| Crystal | Symmetry | Method | Remark | Energy of mixing ΔE_mix (reference states: BaMg6Ag4 and BaMg6Au4, both in space group P-6m2) [meV/atom] |
|---|---|---|---|---|
| BaMg6Ag2Au2 | Amm2 | r2SCAN+D4 | doubtful: it includes the strain energy of another functional's geometry | -12.07 |